G0W0 from r2SCAN predicts that yttrium selenide (Y2Se) [R-3m] (start: r²SCAN) has an excited-electron lifetime at 2 eV from one-shot GW of 3.11 fs, an inelastic mean free path (IMFP) of 2 eV electrons from G₀W₀ of 1.1 nm, a hot-hole lifetime at 2 eV (G0W0) of 2.3 fs, a hole λ_inel (2 eV, G₀W₀) of 0.7 nm and an inelastic mean free path (IMFP) of 5 eV electrons from G₀W₀ of 0.4 nm.
G0W0 from r2SCAN predicts that Pd2AsTe [P-6m2] has an excited-electron lifetime at 2 eV from one-shot GW of 4.9 fs, an inelastic mean free path (IMFP) of 2 eV electrons from G₀W₀ of 2.9 nm, an inelastic mean free path (IMFP) of 5 eV electrons from G₀W₀ of 2.4 nm, a hot-hole lifetime at 2 eV (G0W0) of 7.8 fs and a hole λ_inel (2 eV, G₀W₀) of 2.9 nm.
G0W0 from r2SCAN gives strontium zinc germanide (SrZnGe) [P-6m2] an excited-electron lifetime at 2 eV from one-shot GW of 4.3 fs, an inelastic mean free path (IMFP) of 2 eV electrons from G₀W₀ of 2.72 nm, an inelastic mean free path (IMFP) of 5 eV electrons from G₀W₀ of 1.3 nm, a hot-hole lifetime at 2 eV (G0W0) of 2.8 fs and a hole λ_inel (2 eV, G₀W₀) of 2.0 nm.
G0W0 from r2SCAN gives Zr2As3Se [P4mm] an excited-electron lifetime at 2 eV from one-shot GW of 10.7 fs, an inelastic mean free path (IMFP) of 2 eV electrons from G₀W₀ of 3.6 nm, an inelastic mean free path (IMFP) of 5 eV electrons from G₀W₀ of 0.8 nm, a hot-hole lifetime at 2 eV (G0W0) of 17.4 fs and a hole λ_inel (2 eV, G₀W₀) of 5.8 nm.
G0W0 from r2SCAN gives WC-type ZrSe [P-6m2] an excited-electron lifetime at 2 eV from one-shot GW of 9.5 fs, an inelastic mean free path (IMFP) of 2 eV electrons from G₀W₀ of 4.7 nm, an inelastic mean free path (IMFP) of 5 eV electrons from G₀W₀ of 0.9 nm, a hot-hole lifetime at 2 eV (G0W0) of 6.3 fs and a hole λ_inel (2 eV, G₀W₀) of 2.8 nm.
G0W0 from r2SCAN gives lithium platinum germanide (Li2Pt3Ge) [P4332] (start: r²SCAN) an excited-electron lifetime at 2 eV from one-shot GW of 9.8 fs, an inelastic mean free path (IMFP) of 2 eV electrons from G₀W₀ of 5.6 nm, a hot-hole lifetime at 2 eV (G0W0) of 6.3 fs, a hole λ_inel (2 eV, G₀W₀) of 0.9 nm and an inelastic mean free path (IMFP) of 5 eV electrons from G₀W₀ of 1.0 nm.
G0W0 from r2SCAN gives zirconium titanium nitride (Zr2TiN) [Immm] an excited-electron lifetime at 2 eV from one-shot GW of 4.0 fs, an inelastic mean free path (IMFP) of 2 eV electrons from G₀W₀ of 1.3 nm, an inelastic mean free path (IMFP) of 5 eV electrons from G₀W₀ of 0.36 nm, a hot-hole lifetime at 2 eV (G0W0) of 2.9 fs and a hole λ_inel (2 eV, G₀W₀) of 0.8 nm.
G0W0 from r2SCAN gives indium bismuth telluride (In5Bi2Te) [I4/mcm] (start: r²SCAN) an excited-electron lifetime at 2 eV from one-shot GW of 12.6 fs, an inelastic mean free path (IMFP) of 2 eV electrons from G₀W₀ of 8.5 nm, a hot-hole lifetime at 2 eV (G0W0) of 5.6 fs, a hole λ_inel (2 eV, G₀W₀) of 3.4 nm and an inelastic mean free path (IMFP) of 5 eV electrons from G₀W₀ of 1.4 nm.
G0W0 from r2SCAN predicts that intermetallic Ti2NbPd [Fm-3m] has an excited-electron lifetime at 2 eV from one-shot GW of 4.6 fs, an inelastic mean free path (IMFP) of 2 eV electrons from G₀W₀ of 1.2 nm, an inelastic mean free path (IMFP) of 5 eV electrons from G₀W₀ of 0.6 nm, a hot-hole lifetime at 2 eV (G0W0) of 2.6 fs and a hole λ_inel (2 eV, G₀W₀) of 1.1 nm.
G0W0 from r2SCAN predicts that Ti2Si3 [Fmmm] has an excited-electron lifetime at 2 eV from one-shot GW of 6.5 fs, an inelastic mean free path (IMFP) of 2 eV electrons from G₀W₀ of 1.8 nm, an inelastic mean free path (IMFP) of 5 eV electrons from G₀W₀ of 0.77 nm, a hot-hole lifetime at 2 eV (G0W0) of 9.4 fs and a hole λ_inel (2 eV, G₀W₀) of 3.3 nm.
G0W0 from r2SCAN gives titanium aluminum germanide (Ti2AlGe3) [Amm2] an excited-electron lifetime at 2 eV from one-shot GW of 7.8 fs, an inelastic mean free path (IMFP) of 2 eV electrons from G₀W₀ of 1.7 nm, an inelastic mean free path (IMFP) of 5 eV electrons from G₀W₀ of 0.82 nm, a hot-hole lifetime at 2 eV (G0W0) of 8.1 fs and a hole λ_inel (2 eV, G₀W₀) of 4.2 nm.
G0W0 from r2SCAN predicts that CaAu4Si2 [Cmmm] has an excited-electron lifetime at 2 eV from one-shot GW of 15.4 fs, an inelastic mean free path (IMFP) of 2 eV electrons from G₀W₀ of 9.6 nm, an inelastic mean free path (IMFP) of 5 eV electrons from G₀W₀ of 1.6 nm, a hot-hole lifetime at 2 eV (G0W0) of 11.0 fs and a hole λ_inel (2 eV, G₀W₀) of 6.5 nm.
G0W0 from r2SCAN predicts that PdZnIn [Cmcm] has an excited-electron lifetime at 2 eV from one-shot GW of 15.4 fs, an inelastic mean free path (IMFP) of 2 eV electrons from G₀W₀ of 16.9 nm, an inelastic mean free path (IMFP) of 5 eV electrons from G₀W₀ of 3.8 nm, a hot-hole lifetime at 2 eV (G0W0) of 11.7 fs and a hole λ_inel (2 eV, G₀W₀) of 5.6 nm.
G0W0 from r2SCAN gives intermetallic Mg2Ni3Zn [P63/mmc] an excited-electron lifetime at 2 eV from one-shot GW of 5.3 fs, an inelastic mean free path (IMFP) of 2 eV electrons from G₀W₀ of 4.1 nm, an inelastic mean free path (IMFP) of 5 eV electrons from G₀W₀ of 1.2 nm, a hot-hole lifetime at 2 eV (G0W0) of 1.8 fs and a hole λ_inel (2 eV, G₀W₀) of 0.24 nm.
G0W0 from r2SCAN predicts that cobalt aluminum germanide (CoAl6Ge2) [P-62m] has an excited-electron lifetime at 2 eV from one-shot GW of 11.5 fs, an inelastic mean free path (IMFP) of 2 eV electrons from G₀W₀ of 10.4 nm, an inelastic mean free path (IMFP) of 5 eV electrons from G₀W₀ of 2.6 nm, a hot-hole lifetime at 2 eV (G0W0) of 13.3 fs and a hole λ_inel (2 eV, G₀W₀) of 3.7 nm.
G0W0 from r2SCAN gives barium cobalt phosphide (BaCo2P2) [I4/mmm] an excited-electron lifetime at 2 eV from one-shot GW of 3.6 fs, an inelastic mean free path (IMFP) of 2 eV electrons from G₀W₀ of 1.6 nm, an inelastic mean free path (IMFP) of 5 eV electrons from G₀W₀ of 1.3 nm, a hot-hole lifetime at 2 eV (G0W0) of 3.8 fs and a hole λ_inel (2 eV, G₀W₀) of 0.7 nm.
G0W0 from r2SCAN predicts that SrCaAl4 [F-43m] has an excited-electron lifetime at 2 eV from one-shot GW of 9.8 fs, an inelastic mean free path (IMFP) of 2 eV electrons from G₀W₀ of 4.9 nm, an inelastic mean free path (IMFP) of 5 eV electrons from G₀W₀ of 0.9 nm, a hot-hole lifetime at 2 eV (G0W0) of 4.4 fs and a hole λ_inel (2 eV, G₀W₀) of 2.4 nm.
G0W0 from r2SCAN gives lanthanum nickel nitride (La2NiN) [Cmcm] an excited-electron lifetime at 2 eV from one-shot GW of 6.2 fs, an inelastic mean free path (IMFP) of 2 eV electrons from G₀W₀ of 1.2 nm, an inelastic mean free path (IMFP) of 5 eV electrons from G₀W₀ of 0.5 nm, a hot-hole lifetime at 2 eV (G0W0) of 6.8 fs and a hole λ_inel (2 eV, G₀W₀) of 1.05 nm.
G0W0 from r2SCAN predicts that TaRu3 [Pm-3m] has an excited-electron lifetime at 2 eV from one-shot GW of 8.5 fs, an inelastic mean free path (IMFP) of 2 eV electrons from G₀W₀ of 3.2 nm, an inelastic mean free path (IMFP) of 5 eV electrons from G₀W₀ of 1.4 nm, a hot-hole lifetime at 2 eV (G0W0) of 3.8 fs and a hole λ_inel (2 eV, G₀W₀) of 1.7 nm.
G0W0 from r2SCAN gives intermetallic BaLaPb6 [P4/mmm] an excited-electron lifetime at 2 eV from one-shot GW of 9.0 fs, an inelastic mean free path (IMFP) of 2 eV electrons from G₀W₀ of 1.5 nm, an inelastic mean free path (IMFP) of 5 eV electrons from G₀W₀ of 0.8 nm, a hot-hole lifetime at 2 eV (G0W0) of 5.6 fs and a hole λ_inel (2 eV, G₀W₀) of 3.05 nm.
G0W0 from r2SCAN gives intermetallic Sc2InAl [Fm-3m] an excited-electron lifetime at 2 eV from one-shot GW of 2.6 fs, an inelastic mean free path (IMFP) of 2 eV electrons from G₀W₀ of 0.8 nm, an inelastic mean free path (IMFP) of 5 eV electrons from G₀W₀ of 0.48 nm, a hot-hole lifetime at 2 eV (G0W0) of 5.5 fs and a hole λ_inel (2 eV, G₀W₀) of 3.5 nm.
G0W0 from r2SCAN predicts that intermetallic Mg2Pd3In [R-3m] has an excited-electron lifetime at 2 eV from one-shot GW of 7.3 fs, an inelastic mean free path (IMFP) of 2 eV electrons from G₀W₀ of 6.6 nm, an inelastic mean free path (IMFP) of 5 eV electrons from G₀W₀ of 2.3 nm, a hot-hole lifetime at 2 eV (G0W0) of 8.3 fs and a hole λ_inel (2 eV, G₀W₀) of 2.1 nm.
G0W0 from r2SCAN predicts that cobalt germanide (Co2Ge3) [C2/c] has an excited-electron lifetime at 2 eV from one-shot GW of 6.6 fs, an inelastic mean free path (IMFP) of 2 eV electrons from G₀W₀ of 3.7 nm, an inelastic mean free path (IMFP) of 5 eV electrons from G₀W₀ of 1.4 nm, a hot-hole lifetime at 2 eV (G0W0) of 5.2 fs and a hole λ_inel (2 eV, G₀W₀) of 0.7 nm.
G0W0 from r2SCAN gives scandium platinum silicide (ScPt2Si) [Cmcm] an excited-electron lifetime at 2 eV from one-shot GW of 8.6 fs, an inelastic mean free path (IMFP) of 2 eV electrons from G₀W₀ of 2.1 nm, an inelastic mean free path (IMFP) of 5 eV electrons from G₀W₀ of 0.7 nm, a hot-hole lifetime at 2 eV (G0W0) of 9.8 fs and a hole λ_inel (2 eV, G₀W₀) of 2.9 nm.
G0W0 from r2SCAN predicts that intermetallic LaYIn6 [P4/mmm] has an excited-electron lifetime at 2 eV from one-shot GW of 14.1 fs, an inelastic mean free path (IMFP) of 2 eV electrons from G₀W₀ of 5.1 nm, an inelastic mean free path (IMFP) of 5 eV electrons from G₀W₀ of 0.9 nm, a hot-hole lifetime at 2 eV (G0W0) of 6.1 fs and a hole λ_inel (2 eV, G₀W₀) of 4.2 nm.
G0W0 from r2SCAN predicts that orthorhombic MoGe2 has an excited-electron lifetime at 2 eV from one-shot GW of 14.2 fs, an inelastic mean free path (IMFP) of 2 eV electrons from G₀W₀ of 4.2 nm, an inelastic mean free path (IMFP) of 5 eV electrons from G₀W₀ of 1.1 nm, a hot-hole lifetime at 2 eV (G0W0) of 13.1 fs and a hole λ_inel (2 eV, G₀W₀) of 3.0 nm.
G0W0 from r2SCAN predicts that YSi2 [P6/mmm] has an excited-electron lifetime at 2 eV from one-shot GW of 11.3 fs, an inelastic mean free path (IMFP) of 2 eV electrons from G₀W₀ of 9.3 nm, an inelastic mean free path (IMFP) of 5 eV electrons from G₀W₀ of 1.5 nm, a hot-hole lifetime at 2 eV (G0W0) of 9.3 fs and a hole λ_inel (2 eV, G₀W₀) of 5.7 nm.
G0W0 from r2SCAN predicts that intermetallic CaNb2Ru3 [P4/mmm] has an excited-electron lifetime at 2 eV from one-shot GW of 6.8 fs, an inelastic mean free path (IMFP) of 2 eV electrons from G₀W₀ of 2.0 nm, an inelastic mean free path (IMFP) of 5 eV electrons from G₀W₀ of 0.9 nm, a hot-hole lifetime at 2 eV (G0W0) of 8.7 fs and a hole λ_inel (2 eV, G₀W₀) of 2.35 nm.
G0W0 from r2SCAN predicts that Ni3N [P6322] has an excited-electron lifetime at 2 eV from one-shot GW of 4.7 fs, an inelastic mean free path (IMFP) of 2 eV electrons from G₀W₀ of 1.4 nm, an inelastic mean free path (IMFP) of 5 eV electrons from G₀W₀ of 0.6 nm, a hot-hole lifetime at 2 eV (G0W0) of 1.9 fs and a hole λ_inel (2 eV, G₀W₀) of 0.2 nm.
G0W0 from r2SCAN gives zirconium cobalt germanide (ZrCoGe2) [P4/nmm] an excited-electron lifetime at 2 eV from one-shot GW of 8.08 fs, an inelastic mean free path (IMFP) of 2 eV electrons from G₀W₀ of 3.4 nm, an inelastic mean free path (IMFP) of 5 eV electrons from G₀W₀ of 0.9 nm, a hot-hole lifetime at 2 eV (G0W0) of 4.5 fs and a hole λ_inel (2 eV, G₀W₀) of 0.9 nm.
G0W0 from r2SCAN predicts that CaRhAs2 [Pnma] has an excited-electron lifetime at 2 eV from one-shot GW of 5.07 fs, an inelastic mean free path (IMFP) of 2 eV electrons from G₀W₀ of 4.2 nm, an inelastic mean free path (IMFP) of 5 eV electrons from G₀W₀ of 0.7 nm, a hot-hole lifetime at 2 eV (G0W0) of 7.0 fs and a hole λ_inel (2 eV, G₀W₀) of 2.3 nm.
G0W0 from r2SCAN predicts that calcium rhodium carbide (Ca3RhC4) [C2/m] has an excited-electron lifetime at 2 eV from one-shot GW of 3.9 fs, an inelastic mean free path (IMFP) of 2 eV electrons from G₀W₀ of 1.5 nm, an inelastic mean free path (IMFP) of 5 eV electrons from G₀W₀ of 0.4 nm, a hot-hole lifetime at 2 eV (G0W0) of 7.7 fs and a hole λ_inel (2 eV, G₀W₀) of 1.2 nm.